Computed values

Formula; Space group; System; measured; Theory; Remark; Surface energy σ [J m-2]
low cristobalite (SiO2); -; (001)-oriented surface, film 8.8 angstroms in thickness; SiO2 (phase not stated): mean surface energy = 0.2577 J/m² (powder, filler surface in air, sum of dispersion and polar components, gravimetric wetting measurement); MACE-MPA-0 (machine-learned potential); -; 1.90
Ge2SbAuTe5; P3m1; (11-20)-oriented surface, film 6.4 angstroms in thickness; -; PBEsol; -; 0.39
HfZrNbN3; P3m1; (11-20)-oriented surface, film 9.5 angstroms in thickness; -; LDA; doubtful: it includes the strain energy of another functional's geometry; 3.06
InN; F-43m; (110)-oriented surface, film 3.5 angstroms in thickness; -; PBEsol; -; 1.23